According to r²SCAN, for one domain at 0 K, rhombohedral ScAlO3 (scandium aluminate) in No. 161 has an absolute value of the piezoelectric charge constant d_33 along the c axis of 10.1 pC/N. At the LDA, for one domain at 0 K level, BN in F-43m shows an absolute value of the piezoelectric charge constant d_33 along the c axis of 0.0 pC/N.